Computed values

At the DFT (r2SCAN) level, Cu3In [Pm-3m] shows a formation energy per atom of 0.0 eV/atom.
At the PET-OMat-S (machine-learned potential) level, CsGaC2S6 [R-3] shows a formation energy per atom of -0.1 eV/atom.
At the DFT (LDA) level, CdSnS2 [P63mc] (remark: without LO-TO splitting) shows a highest phonon wavenumber at q = 0 (without LO–TO splitting) of 344 1/cm.
At the DFT (r2SCAN) level, Ba3La [P-6m2] shows a phonon resistivity ρph perpendicular to c at T = 300 K of 121.5 μΩ cm, a c-axis ρe-ph at 300 K of 129.9 μΩ cm, a λ of 0.563 and a 300 K electron mean free path of 2.442 nm.
According to rev-vdW-DF2, 2H-WSe2 [P63/mmc] (+1.8% shear strain between [11-20] and [0001]) has an energy difference ΔE with respect to the unstrained lattice of 0.345 meV per atom and a shear stress σs of 0.298 GPa.
According to DFT (PBEsol), LuNi4Al [F-43m] has a formation energy per atom of -0.5 eV/atom.
According to AM05, Mg3Pt2Au [P4/mmm] (+1.5% biaxial strain in the (110) plane, other dimensions held) has a theoretical energy gap of 0.0 eV.
According to vdW-DF3-opt1, RbIBr2 [P63/mmc] (remark: without LO-TO splitting) has a highest phonon wavenumber at q = 0 (without LO–TO splitting) of 206 1/cm.